Within MS-B86bl, the (10-10) surface of Mg3La3Au2In in P-62m (6.5 Å film) is found to have a D(E) averaged from about 0.2 eV below to about 0.2 eV above EF of 1.072 states/eV per atom.